Relaxed structures from a DFT study of Cl on C's site at the Si core of the basal 90° Shockley partial in SiC (P63mc)

They can include metastable forms and reference structures, such as a clean host or a free molecule. Learned potentials proposed many of the starting structures, and made any amorphous part.

The defect in the dipole's cell (C447ClSi448, charge +1), relaxed in r2SCAN:
896
Lattice="19.5527 -20.1928 -1.5565 17.7566 20.1928 1.5522 0 0 12.3107" pbc="T T T"
Si 8.974 -2.385 -0.185
C 8.89 -5.503 -0.063
C 17.593 -17.959 -0.016
Si 19.385 -17.339 -0.008
C 19.468 -15.447 -0.008
Si 15.956 -14.786 -0.008
Si 21.253 -14.824 -0.01
C 15.971 -12.898 -0.01
C 21.289 -12.919 -0.012
Si 14.21 -12.267 -0.009
Si 19.519 -12.285 -0.011
Si 24.856 -12.311 -0.02
C 14.205 -10.397 -0.011
C 19.524 -10.392 -0.01
C 24.867 -10.397 -0.014
Si 12.431 -9.786 -0.013
Si 17.745 -9.763 -0.01
Si 23.085 -9.756 -0.012
Si 28.434 -9.765 -0.016
C 12.411 -7.915 -0.019
C 17.721 -7.871 -0.01
C 23.077 -7.844 -0.009
C 28.443 -7.832 -0.009
Si 8.882 -7.35 -0.035
Si 14.171 -7.281 -0.012
Si 19.49 -7.24 -0.009
Si 24.857 -7.201 -0.008
Si 30.236 -7.214 -0.017
C 14.129 -5.405 -0.009
C 19.435 -5.35 -0.007
C 24.828 -5.285 -0.003
C 30.262 -5.29 -0.021
Si 10.644 -4.886 -0.019
Si 5.409 -4.811 -0.021
Si 15.873 -4.748 -0.006
Si 21.199 -4.707 -0.009
Si 32.09 -4.704 -0.011
Si 26.615 -4.625 0.032
C 10.653 -3.056 -0.009
C 5.492 -2.926 -0.019
C 15.772 -2.857 0.001
C 21.083 -2.811 -0.011
C 32.173 -2.796 -0.015
Si 13.987 -2.254 0.003
Si 3.792 -2.237 0.01
Si 19.26 -2.198 -0.005
Si 30.391 -2.157 -0.003
Si 24.629 -2.119 0.014
C 13.783 -0.366 0.027
C 19.05 -0.313 -0.002
C 36.016 -0.309 -0.004
C 26.56 -2.684 0.093
C 4.058 -0.345 0.07
Si 5.935 0.244 0.122
Si 11.989 0.229 0.071
Si 29.092 3.065 0.325
Si 27.141 0.524 0.386
Si 9.406 0.205 1.201
C 8.073 -3.027 1.362
Si 25.053 0.53 1.411
C 8.969 2.095 1.413
C 20.242 -17.98 1.534
C 22.128 -15.465 1.53
C 16.809 -15.431 1.529
Si 23.926 -14.851 1.522
Si 18.592 -14.807 1.525
C 13.325 -12.88 1.529
C 18.626 -12.91 1.526
C 23.957 -12.938 1.521
Si 16.861 -12.278 1.527
Si 22.183 -12.295 1.526
C 11.549 -10.406 1.528
C 16.861 -10.396 1.528
C 22.193 -10.393 1.527
C 27.541 -10.409 1.522
Si 9.772 -9.802 1.525
Si 15.087 -9.773 1.528
Si 20.411 -9.761 1.528
Si 25.761 -9.757 1.525
C 9.764 -7.941 1.512
C 15.063 -7.891 1.526
C 20.392 -7.86 1.53
C 25.762 -7.832 1.529
Si 11.529 -7.322 1.526
Si 16.825 -7.255 1.529
Si 22.167 -7.227 1.53
Si 27.548 -7.194 1.534
C 6.257 -5.455 1.516
C 11.509 -5.463 1.529
C 16.771 -5.37 1.532
C 22.117 -5.33 1.531
C 27.555 -5.27 1.546
Si 8.03 -4.875 1.457
Si 13.241 -4.786 1.53
Si 18.525 -4.726 1.532
Si 23.889 -4.679 1.534
Si 29.382 -4.669 1.536
C 2.891 -2.871 1.541
C 13.167 -2.896 1.542
C 18.41 -2.833 1.534
C 23.771 -2.783 1.537
C 29.45 -2.768 1.539
Si 6.374 -2.357 1.526
Si 11.395 -2.31 1.526
Si 16.606 -2.216 1.541
Si 21.93 -2.177 1.534
Si 33.131 -2.181 1.53
C 21.683 -0.293 1.532
C 33.369 -0.29 1.5
Si 19.882 0.328 1.541
Si 35.173 0.343 1.521
Si 29.918 0.376 1.529
C 14.379 2.177 1.55
C 19.716 2.22 1.542
Si 5.188 2.797 1.544
Si 10.752 2.757 1.515
Si 16.148 2.821 1.546
Si 21.455 2.866 1.541
C 5.254 4.698 1.535
C 10.689 4.66 1.53
C 16.065 4.712 1.542
C 21.389 4.75 1.546
C 31.923 4.779 1.543
Si 7.06 5.307 1.508
Si 12.469 5.315 1.539
Si 17.832 5.356 1.543
C 7.08 7.23 1.527
C 12.444 7.226 1.54
C 17.796 7.25 1.543
C 23.115 7.284 1.548
C 28.42 7.334 1.548
Si 10.655 7.851 1.537
Si 16.011 7.869 1.543
Si 21.336 7.89 1.545
C 10.659 9.771 1.541
C 16.007 9.763 1.544
C 21.327 9.766 1.543
C 26.641 9.78 1.54
Si 14.23 10.398 1.544
Si 19.556 10.397 1.543
Si 24.864 10.388 1.541
C 14.253 12.305 1.547
C 19.572 12.286 1.544
C 24.865 12.252 1.535
Si 16.043 12.926 1.546
Si 21.347 12.9 1.542
C 16.099 14.821 1.548
C 21.39 14.781 1.543
Si 17.896 15.449 1.549
Si 27.654 -2.103 1.609
C 11.155 -0.421 1.592
C 1.349 -0.317 1.55
C 16.388 -0.331 1.558
Si 3.157 0.304 1.567
Si 14.566 0.285 1.583
C 3.362 2.195 1.552
C 30.084 2.28 1.593
C 24.884 2.382 1.558
Si 31.873 2.897 1.552
Si 26.614 3 1.635
C 26.65 4.852 1.582
Si 23.136 5.408 1.554
Si 28.404 5.485 1.58
Si 26.643 7.926 1.551
C 18.009 17.344 1.554
Si 16.263 17.992 1.554
C 28.148 -0.241 1.737
C 6.747 -0.522 1.758
C 8.278 -0.527 2.471
Si 8.809 -2.357 2.905
Si 8.882 -7.337 3.046
C 8.879 -5.479 3.02
Si 10.618 -4.83 3.049
Si 24.675 -2.124 3.045
C 30.821 -0.252 3.007
C 24.399 -0.24 3.004
Si 32.572 0.36 3.045
Si 7.945 2.719 2.971
C 7.957 4.642 3.026
C 17.58 -17.965 3.064
Si 19.376 -17.341 3.068
C 19.457 -15.447 3.066
Si 15.957 -14.783 3.067
Si 21.247 -14.822 3.066
C 15.978 -12.897 3.067
C 21.285 -12.919 3.064
Si 14.213 -12.274 3.069
Si 19.515 -12.287 3.066
Si 24.858 -12.313 3.058
C 14.207 -10.403 3.067
C 19.522 -10.394 3.067
C 24.869 -10.399 3.063
Si 12.434 -9.79 3.066
Si 17.744 -9.765 3.067
Si 23.086 -9.757 3.066
Si 28.434 -9.764 3.064
C 12.418 -7.924 3.06
C 17.72 -7.873 3.068
C 23.077 -7.844 3.068
C 28.443 -7.832 3.073
Si 14.174 -7.281 3.064
Si 19.489 -7.241 3.069
Si 24.858 -7.203 3.068
Si 30.236 -7.213 3.075
C 14.132 -5.405 3.064
C 19.433 -5.351 3.071
C 24.83 -5.29 3.069
C 30.264 -5.294 3.083
Si 5.41 -4.817 3.065
Si 15.873 -4.745 3.071
Si 21.196 -4.709 3.07
Si 32.092 -4.704 3.074
Si 26.619 -4.627 3.076
C 5.498 -2.94 3.072
C 10.575 -2.936 3.056
C 15.769 -2.853 3.078
C 21.076 -2.816 3.071
C 32.185 -2.806 3.077
C 26.568 -2.691 3.078
Si 3.788 -2.247 3.08
Si 13.977 -2.247 3.085
Si 19.257 -2.2 3.074
Si 30.418 -2.122 3.073
C 13.697 -0.366 3.14
C 3.976 -0.35 3.109
C 19.04 -0.315 3.073
C 36.005 -0.302 3.073
Si 5.769 0.241 3.146
Si 0.511 0.323 3.093
Si 17.24 0.311 3.086
Si 22.538 0.359 3.052
C 6.074 2.131 3.067
C 11.661 2.12 3.086
C 17.064 2.204 3.082
C 22.339 2.246 3.084
C 32.713 2.254 3.077
Si 2.496 2.831 3.093
Si 13.45 2.782 3.089
Si 18.815 2.844 3.079
Si 24.046 2.932 3.109
Si 34.498 2.873 3.073
Si 29.264 3.007 3.129
C 13.376 4.681 3.08
C 18.735 4.73 3.081
C 24.019 4.802 3.104
C 29.297 4.855 3.091
Si 9.76 5.278 3.065
Si 15.154 5.334 3.082
Si 20.492 5.376 3.083
Si 31.075 5.442 3.086
Si 25.765 5.454 3.116
C 9.76 7.208 3.075
C 15.121 7.238 3.082
C 20.46 7.263 3.083
C 25.764 7.316 3.094
Si 7.98 7.861 3.069
Si 13.332 7.858 3.081
Si 18.679 7.879 3.082
Si 23.986 7.909 3.088
Si 29.313 7.929 3.088
C 13.332 9.765 3.083
C 18.671 9.765 3.082
C 23.981 9.772 3.081
Si 11.554 10.415 3.081
Si 16.898 10.398 3.082
Si 22.208 10.393 3.081
C 11.57 12.341 3.084
C 16.92 12.296 3.084
C 22.216 12.271 3.08
Si 13.369 12.944 3.084
Si 18.701 12.918 3.084
Si 23.989 12.871 3.074
C 13.415 14.846 3.086
C 18.756 14.807 3.086
Si 20.541 15.428 3.084
Si 15.228 15.461 3.087
C 15.334 17.358 3.089
Si 18.916 17.981 3.094
Si 11.818 0.22 3.187
C 27.515 2.376 3.156
Si 27.869 0.561 3.449
Si 8.341 0.214 4.293
C 8.059 -3.006 4.496
Si 29.971 0.533 4.465
C 8.798 2.081 4.502
C 20.241 -17.978 4.603
C 22.127 -15.463 4.601
C 16.808 -15.434 4.603
Si 18.591 -14.809 4.608
Si 23.925 -14.849 4.595
C 13.322 -12.888 4.607
C 18.626 -12.911 4.606
C 23.957 -12.937 4.596
Si 16.861 -12.278 4.607
Si 22.182 -12.295 4.602
C 11.549 -10.407 4.604
C 16.861 -10.395 4.606
C 22.193 -10.393 4.604
C 27.54 -10.41 4.599
Si 9.773 -9.804 4.599
Si 15.087 -9.771 4.605
Si 20.411 -9.76 4.605
Si 25.761 -9.756 4.603
C 9.765 -7.943 4.585
C 15.062 -7.889 4.604
C 20.393 -7.858 4.607
C 25.761 -7.83 4.607
Si 11.528 -7.32 4.59
Si 16.824 -7.255 4.607
Si 22.169 -7.224 4.607
Si 27.544 -7.185 4.612
C 6.258 -5.462 4.597
C 11.507 -5.457 4.582
C 16.771 -5.37 4.609
C 22.124 -5.325 4.608
C 27.534 -5.246 4.624
Si 8.021 -4.866 4.556
Si 13.247 -4.797 4.604
Si 18.524 -4.726 4.61
Si 23.9 -4.672 4.607
Si 29.339 -4.615 4.607
C 2.894 -2.866 4.621
C 13.181 -2.918 4.613
C 18.408 -2.833 4.613
C 23.806 -2.768 4.599
C 29.337 -2.635 4.602
Si 11.414 -2.364 4.626
Si 6.378 -2.298 4.608
Si 16.607 -2.217 4.617
Si 21.942 -2.175 4.603
Si 33.135 -2.177 4.607
C 1.365 -0.318 4.64
C 16.401 -0.331 4.624
C 21.685 -0.294 4.581
C 33.362 -0.283 4.603
Si 14.591 0.287 4.641
Si 19.881 0.328 4.603
Si 35.168 0.339 4.615
Si 25.105 0.385 4.599
C 3.376 2.189 4.634
C 14.395 2.18 4.623
C 19.709 2.22 4.618
C 24.944 2.285 4.634
C 30.147 2.384 4.624
Si 10.683 2.684 4.598
Si 5.208 2.782 4.627
Si 16.156 2.824 4.621
Si 21.446 2.866 4.619
Si 31.906 2.939 4.616
C 10.656 4.619 4.61
C 5.262 4.688 4.615
C 16.069 4.714 4.62
C 21.384 4.751 4.622
C 31.941 4.808 4.619
Si 7.067 5.294 4.588
Si 12.451 5.294 4.616
Si 17.835 5.357 4.62
Si 23.127 5.42 4.629
Si 28.419 5.459 4.635
C 7.083 7.222 4.604
C 12.436 7.215 4.618
C 17.798 7.251 4.621
C 23.11 7.292 4.626
C 28.422 7.321 4.626
Si 10.653 7.852 4.614
Si 16.012 7.869 4.62
Si 21.333 7.893 4.623
Si 26.647 7.922 4.629
C 10.658 9.771 4.618
C 16.007 9.764 4.621
C 21.326 9.768 4.621
C 26.642 9.778 4.617
Si 14.23 10.401 4.621
Si 19.555 10.397 4.621
Si 24.866 10.389 4.618
C 14.253 12.308 4.623
C 19.571 12.286 4.622
C 24.866 12.256 4.612
Si 16.043 12.927 4.623
Si 21.346 12.899 4.62
C 16.098 14.822 4.625
C 21.39 14.779 4.621
Si 17.896 15.45 4.626
C 18.008 17.348 4.632
Si 16.26 17.995 4.629
Si 27.377 -2.072 4.672
C 6.596 -0.403 4.687
Si 3.185 0.299 4.666
Si 26.648 2.977 4.677
C 26.656 4.836 4.652
C 11.024 -0.534 4.836
C 26.885 -0.236 4.798
C 9.483 -0.555 5.513
Si 8.974 -2.385 5.97
C 17.595 -17.96 6.14
Si 19.386 -17.339 6.143
C 19.468 -15.447 6.141
Si 15.957 -14.786 6.141
Si 21.253 -14.823 6.142
C 15.971 -12.899 6.144
C 21.289 -12.919 6.141
Si 14.21 -12.268 6.142
Si 19.519 -12.285 6.143
Si 24.856 -12.311 6.135
C 14.205 -10.398 6.143
C 19.524 -10.393 6.143
C 24.867 -10.398 6.141
Si 12.431 -9.786 6.142
Si 17.745 -9.763 6.144
Si 23.085 -9.756 6.143
Si 28.434 -9.765 6.139
C 12.411 -7.915 6.137
C 17.721 -7.871 6.145
C 23.076 -7.844 6.146
C 28.443 -7.833 6.146
Si 8.882 -7.35 6.121
Si 14.172 -7.281 6.144
Si 19.49 -7.24 6.146
Si 24.857 -7.202 6.146
Si 30.236 -7.214 6.136
C 8.89 -5.503 6.093
C 14.129 -5.405 6.147
C 19.435 -5.35 6.148
C 30.262 -5.294 6.131
Si 10.644 -4.886 6.136
Si 5.41 -4.811 6.134
Si 15.873 -4.748 6.149
Si 21.199 -4.708 6.147
Si 32.085 -4.697 6.142
C 10.653 -3.056 6.146
C 5.492 -2.926 6.136
C 21.082 -2.811 6.145
C 32.166 -2.789 6.136
Si 30.38 -2.119 6.116
C 24.225 -0.263 6.103
C 36.016 -0.304 6.147
C 30.642 -0.223 6.07
Si 22.477 0.349 6.129
Si 32.508 0.371 6.124
C 11.688 2.121 6.142
Si 7.956 2.723 6.09
Si 29.259 2.953 6.146
C 7.961 4.645 6.125
Si 9.761 5.281 6.144
Si 7.98 7.861 6.146
C 24.828 -5.287 6.152
Si 26.615 -4.626 6.184
C 15.772 -2.857 6.156
C 26.561 -2.688 6.245
Si 13.986 -2.254 6.159
Si 3.793 -2.237 6.165
Si 19.26 -2.198 6.15
Si 24.634 -2.12 6.167
C 13.783 -0.366 6.183
C 4.059 -0.346 6.226
C 19.05 -0.313 6.153
Si 11.989 0.229 6.226
Si 0.506 0.325 6.165
Si 17.234 0.311 6.166
C 6.104 2.14 6.183
C 17.062 2.203 6.163
C 22.332 2.245 6.152
C 32.703 2.255 6.15
C 27.505 2.352 6.224
Si 2.494 2.834 6.165
Si 13.462 2.794 6.153
Si 18.815 2.841 6.16
Si 24.043 2.936 6.151
Si 34.496 2.87 6.159
C 13.381 4.688 6.156
C 18.735 4.729 6.16
C 24.018 4.803 6.159
C 29.291 4.822 6.166
Si 15.157 5.338 6.157
Si 20.492 5.374 6.162
Si 25.767 5.449 6.179
Si 31.069 5.429 6.157
C 9.761 7.21 6.152
C 15.123 7.239 6.158
C 20.46 7.262 6.162
C 25.765 7.312 6.169
Si 13.334 7.857 6.156
Si 18.679 7.879 6.161
Si 23.987 7.908 6.164
Si 29.313 7.928 6.159
C 13.334 9.763 6.158
C 18.671 9.765 6.16
C 23.982 9.771 6.158
Si 11.556 10.41 6.158
Si 16.898 10.397 6.16
Si 22.208 10.392 6.159
C 11.576 12.328 6.162
C 16.92 12.295 6.162
C 22.217 12.27 6.158
Si 13.372 12.943 6.163
Si 18.701 12.918 6.161
Si 23.99 12.868 6.153
C 13.42 14.844 6.166
C 18.756 14.808 6.163
Si 20.542 15.431 6.163
Si 15.23 15.463 6.165
C 15.338 17.362 6.168
Si 18.918 17.981 6.174
Si 5.936 0.244 6.277
Si 27.154 0.532 6.519
Si 9.406 0.205 7.357
C 8.073 -3.028 7.518
Si 8.03 -4.875 7.612
C 33.371 -0.291 7.649
Si 25.061 0.531 7.557
C 8.969 2.095 7.568
C 20.248 -17.978 7.682
Si 16.762 -17.304 7.702
C 22.128 -15.464 7.684
C 16.832 -15.411 7.662
Si 23.926 -14.85 7.677
Si 18.603 -14.798 7.675
C 13.324 -12.881 7.68
C 18.634 -12.904 7.682
C 23.958 -12.938 7.676
Si 16.865 -12.278 7.684
Si 22.183 -12.295 7.68
C 11.548 -10.409 7.683
C 16.863 -10.394 7.681
C 22.193 -10.393 7.682
C 27.541 -10.409 7.677
Si 9.772 -9.803 7.68
Si 15.088 -9.775 7.683
Si 20.411 -9.76 7.683
Si 25.761 -9.757 7.68
C 9.764 -7.942 7.667
C 15.063 -7.892 7.682
C 20.392 -7.86 7.684
C 25.762 -7.833 7.684
Si 11.53 -7.323 7.682
Si 16.825 -7.255 7.684
Si 22.167 -7.226 7.685
Si 27.548 -7.195 7.689
C 6.257 -5.456 7.671
C 11.509 -5.463 7.685
C 16.771 -5.371 7.687
C 22.118 -5.33 7.687
C 27.555 -5.272 7.701
Si 13.241 -4.786 7.685
Si 18.525 -4.726 7.687
Si 23.889 -4.679 7.688
Si 29.381 -4.673 7.68
C 2.891 -2.871 7.696
C 13.167 -2.896 7.697
C 18.41 -2.833 7.69
C 23.772 -2.782 7.691
C 29.448 -2.773 7.675
Si 6.374 -2.357 7.681
Si 11.395 -2.31 7.681
Si 16.606 -2.217 7.697
Si 21.931 -2.177 7.688
Si 33.132 -2.182 7.674
C 11.155 -0.421 7.747
C 1.349 -0.317 7.705
C 16.388 -0.331 7.714
C 21.685 -0.293 7.686
Si 3.157 0.304 7.722
Si 14.566 0.285 7.738
Si 19.883 0.328 7.696
Si 35.175 0.342 7.678
Si 29.921 0.374 7.659
C 3.362 2.195 7.704
C 14.379 2.177 7.705
C 19.716 2.22 7.698
C 30.088 2.275 7.684
C 24.887 2.383 7.704
Si 5.188 2.797 7.698
Si 10.752 2.757 7.67
Si 16.148 2.821 7.701
Si 21.455 2.866 7.695
Si 31.876 2.896 7.687
Si 26.62 2.994 7.731
C 5.254 4.698 7.69
C 10.689 4.659 7.686
C 16.064 4.712 7.698
C 21.389 4.75 7.701
C 26.654 4.846 7.729
C 31.924 4.778 7.7
Si 7.06 5.307 7.663
Si 12.468 5.314 7.694
Si 17.832 5.356 7.698
Si 23.136 5.408 7.707
Si 28.408 5.478 7.681
C 7.08 7.23 7.682
C 12.444 7.226 7.696
C 17.796 7.25 7.699
C 23.115 7.284 7.704
C 28.422 7.329 7.698
Si 10.655 7.851 7.693
Si 16.011 7.869 7.698
Si 21.336 7.89 7.7
Si 26.644 7.924 7.704
C 10.659 9.771 7.696
C 16.007 9.763 7.699
C 21.327 9.766 7.698
C 26.642 9.779 7.695
Si 14.23 10.398 7.698
Si 19.556 10.397 7.699
Si 24.864 10.387 7.696
C 14.253 12.305 7.7
C 19.572 12.286 7.699
C 24.865 12.252 7.691
Si 16.043 12.926 7.701
Si 21.347 12.9 7.697
C 16.099 14.82 7.702
C 21.391 14.781 7.698
Si 17.896 15.449 7.704
C 18.009 17.345 7.709
Si 16.264 17.994 7.705
Si 27.652 -2.109 7.756
C 6.747 -0.522 7.913
C 28.148 -0.246 7.884
C 8.278 -0.527 8.627
Si 29.121 3.088 8.97
Si 8.809 -2.357 9.061
C 30.838 -0.291 9.128
Si 7.944 2.719 9.127
C 17.626 -17.99 9.22
Si 19.393 -17.346 9.224
C 19.461 -15.446 9.222
Si 15.981 -14.795 9.222
Si 21.249 -14.821 9.221
C 15.989 -12.895 9.223
C 21.289 -12.917 9.22
Si 14.22 -12.279 9.224
Si 19.52 -12.281 9.221
Si 24.858 -12.312 9.213
C 14.208 -10.406 9.222
C 19.524 -10.39 9.222
C 24.869 -10.398 9.219
Si 12.435 -9.793 9.221
Si 17.745 -9.764 9.222
Si 23.086 -9.757 9.221
Si 28.433 -9.764 9.219
C 12.418 -7.926 9.215
C 17.72 -7.872 9.223
C 23.077 -7.844 9.223
C 28.442 -7.832 9.229
Si 8.882 -7.337 9.201
Si 14.174 -7.282 9.219
Si 19.489 -7.241 9.224
Si 24.858 -7.203 9.223
Si 30.236 -7.215 9.23
C 8.879 -5.479 9.175
C 14.132 -5.406 9.22
C 19.434 -5.351 9.226
C 24.831 -5.289 9.224
C 30.264 -5.291 9.236
Si 5.41 -4.817 9.22
Si 10.618 -4.83 9.205
Si 15.873 -4.746 9.226
Si 21.197 -4.709 9.225
Si 32.099 -4.715 9.227
Si 26.618 -4.628 9.229
C 5.498 -2.94 9.228
C 10.575 -2.936 9.211
C 15.769 -2.853 9.233
C 21.076 -2.816 9.226
C 32.197 -2.82 9.229
C 26.568 -2.689 9.232
Si 3.788 -2.247 9.235
Si 13.977 -2.247 9.241
Si 19.257 -2.2 9.23
Si 30.431 -2.177 9.187
Si 24.672 -2.122 9.199
C 19.04 -0.315 9.228
C 36.006 -0.308 9.224
C 24.401 -0.237 9.157
Si 0.511 0.325 9.248
Si 17.24 0.311 9.241
Si 22.538 0.36 9.204
Si 32.583 0.351 9.195
C 6.073 2.132 9.222
C 11.661 2.12 9.241
C 17.065 2.204 9.237
C 22.343 2.247 9.238
C 32.723 2.224 9.186
Si 2.498 2.833 9.244
Si 13.45 2.782 9.245
Si 18.816 2.844 9.235
C 7.957 4.642 9.181
C 13.376 4.681 9.236
C 18.736 4.73 9.237
C 29.292 4.857 9.234
Si 9.76 5.278 9.22
Si 15.154 5.334 9.238
Si 20.492 5.375 9.238
Si 31.078 5.446 9.232
C 9.759 7.208 9.23
C 15.121 7.238 9.237
C 20.46 7.263 9.239
C 25.767 7.312 9.248
Si 7.98 7.861 9.224
Si 13.332 7.858 9.237
Si 18.679 7.879 9.237
Si 23.988 7.908 9.242
Si 29.314 7.926 9.238
C 13.332 9.765 9.238
C 18.671 9.765 9.237
C 23.982 9.771 9.236
Si 11.554 10.414 9.236
Si 16.898 10.398 9.238
Si 22.209 10.393 9.237
C 11.57 12.34 9.239
C 16.92 12.296 9.239
C 22.217 12.271 9.236
Si 13.37 12.943 9.237
Si 18.701 12.918 9.239
Si 23.99 12.87 9.229
C 13.416 14.844 9.237
C 18.755 14.807 9.241
Si 20.541 15.428 9.239
Si 15.229 15.461 9.24
C 15.335 17.358 9.24
Si 18.916 17.98 9.249
C 13.697 -0.366 9.295
C 3.975 -0.349 9.265
Si 5.768 0.241 9.301
Si 11.819 0.22 9.342
C 27.5 2.358 9.305
Si 24.051 2.934 9.257
C 24.023 4.802 9.257
Si 25.768 5.452 9.262
Si 27.832 0.536 9.576
Si 8.34 0.214 10.448
Si 29.877 0.091 10.599
Si 16.756 -17.306 10.735
C 9.765 -7.944 10.74
Si 11.528 -7.32 10.745
C 11.507 -5.458 10.737
Si 8.021 -4.866 10.711
C 8.058 -3.006 10.651
C 21.685 -0.293 10.735
C 8.798 2.082 10.658
Si 7.067 5.294 10.743
C 20.246 -17.976 10.767
C 22.127 -15.462 10.759
C 16.83 -15.412 10.781
Si 18.602 -14.799 10.769
Si 23.925 -14.849 10.752
C 13.321 -12.886 10.767
C 18.634 -12.904 10.761
C 23.958 -12.937 10.752
Si 16.865 -12.278 10.76
Si 22.183 -12.295 10.758
C 11.549 -10.409 10.76
C 16.863 -10.394 10.763
C 22.193 -10.392 10.76
C 27.54 -10.41 10.755
Si 9.772 -9.804 10.755
Si 15.088 -9.773 10.761
Si 20.412 -9.759 10.761
Si 25.761 -9.756 10.758
C 15.062 -7.89 10.76
C 20.394 -7.858 10.763
C 25.761 -7.83 10.763
Si 16.824 -7.255 10.762
Si 22.169 -7.223 10.763
Si 27.544 -7.186 10.768
C 6.258 -5.462 10.752
C 16.771 -5.37 10.765
C 22.125 -5.324 10.764
C 27.534 -5.243 10.78
Si 13.248 -4.797 10.759
Si 18.524 -4.726 10.765
Si 23.9 -4.671 10.762
Si 29.339 -4.627 10.763
C 2.894 -2.865 10.776
C 13.181 -2.918 10.768
C 18.409 -2.833 10.768
C 23.806 -2.766 10.754
C 29.347 -2.618 10.759
Si 11.414 -2.364 10.781
Si 6.378 -2.298 10.764
Si 16.608 -2.217 10.772
Si 21.941 -2.174 10.758
Si 33.138 -2.181 10.763
Si 27.36 -2.072 10.829
C 6.595 -0.402 10.843
C 1.363 -0.316 10.795
C 16.402 -0.331 10.779
C 33.362 -0.285 10.758
Si 3.184 0.3 10.821
Si 14.591 0.287 10.796
Si 19.881 0.328 10.757
Si 35.183 0.334 10.77
Si 25.09 0.389 10.759
C 3.375 2.19 10.789
C 14.395 2.18 10.778
C 19.712 2.22 10.772
C 24.944 2.287 10.789
Cl 30.18 2.357 10.793
Si 10.682 2.684 10.754
Si 5.207 2.783 10.783
Si 16.156 2.824 10.776
Si 21.449 2.867 10.773
Si 26.64 2.985 10.833
Si 32.512 3.129 10.768
C 10.655 4.619 10.765
C 5.261 4.688 10.77
C 16.069 4.714 10.775
C 21.387 4.751 10.777
C 26.656 4.834 10.806
C 31.918 4.859 10.775
Si 12.451 5.294 10.771
Si 17.835 5.357 10.776
Si 23.13 5.42 10.784
Si 28.412 5.456 10.789
C 7.083 7.222 10.759
C 12.436 7.215 10.773
C 17.798 7.251 10.776
C 23.111 7.291 10.781
C 28.426 7.313 10.78
Si 10.653 7.852 10.769
Si 16.012 7.869 10.775
Si 21.334 7.893 10.778
Si 26.647 7.919 10.783
C 10.658 9.772 10.773
C 16.007 9.764 10.776
C 21.326 9.767 10.776
C 26.643 9.775 10.772
Si 14.23 10.401 10.775
Si 19.555 10.397 10.776
Si 24.866 10.388 10.773
C 14.253 12.308 10.777
C 19.571 12.286 10.777
C 24.867 12.255 10.768
Si 16.043 12.927 10.778
Si 21.346 12.899 10.775
C 16.098 14.822 10.78
C 21.39 14.779 10.776
Si 17.896 15.45 10.781
C 18.008 17.347 10.787
Si 16.26 17.992 10.781
C 11.024 -0.534 10.991
C 26.871 -0.224 10.955
C 9.483 -0.555 11.668
C 30.648 -0.244 12.242
Si 7.955 2.723 12.245
C 24.219 -0.262 12.263
Si 0.506 0.326 12.321
Si 17.234 0.311 12.321
Si 22.472 0.35 12.286
Si 32.517 0.367 12.283
C 6.103 2.141 12.338
C 11.688 2.121 12.297
C 17.062 2.203 12.318
C 22.334 2.246 12.308
Si 2.495 2.836 12.325
Si 13.462 2.794 12.308
Si 18.816 2.841 12.315
Si 24.045 2.938 12.312
C 7.96 4.645 12.281
C 13.381 4.688 12.311
C 18.736 4.729 12.315
C 24.02 4.804 12.316
C 29.281 4.838 12.338
Si 9.76 5.282 12.3
Si 15.157 5.338 12.312
Si 20.493 5.374 12.317
Si 25.768 5.45 12.342
Si 31.07 5.437 12.322
C 9.76 7.21 12.307
C 15.123 7.239 12.313
C 20.46 7.262 12.317
C 25.766 7.312 12.324
Si 7.979 7.861 12.302
Si 13.334 7.857 12.311
Si 18.679 7.879 12.316
Si 23.987 7.907 12.319
Si 29.313 7.927 12.318
C 13.334 9.763 12.313
C 18.671 9.765 12.315
C 23.982 9.771 12.313
Si 11.556 10.41 12.313
Si 16.898 10.398 12.315
Si 22.208 10.392 12.314
C 11.576 12.33 12.317
C 16.919 12.296 12.317
C 22.217 12.27 12.313
Si 13.373 12.94 12.319
Si 18.701 12.918 12.317
Si 23.99 12.868 12.308
C 13.422 14.84 12.322
C 18.755 14.808 12.319
Si 20.541 15.431 12.318
Si 15.232 15.461 12.321
C 15.339 17.361 12.323
Si 18.917 17.981 12.329
C 32.707 2.23 12.351
C 27.465 2.352 12.396
